DFT results

At the r²SCAN level, PdSi (#62) (MnP-type, b < a < c, (001)[010] shear, all other stress components relaxed) (remark: the structure may change to another form before the highest stress) shows an effective elastic constant of the slowest sound wave at shear strain γ = 14% of 9.0 GPa. At the r²SCAN level, SrF2 (#225) (CaF2-type, under uniaxial tensile stress along [111]) shows an effective elastic modulus of the slowest sound wave at tensile strain ε = 12.5% of 12.1 GPa. At the r²SCAN level, Si (#194) (hexagonal-diamond structure, in shear on (0001) along [1-100], other stresses relaxed) shows an effective elastic constant of the slowest sound wave at shear strain γ = 24.5% of 5.2 GPa. According to r²SCAN, VAl3 (#139) (D0₂₂, [100] uniaxial-stress tension (transverse and shear stresses zero)) (remark: run without spin, though a magnetic state lies lower at the highest stress; past the first instability in r2SCAN) has an effective elastic modulus of the slowest sound wave at tensile strain ε = 13.8% of 20.7 GPa.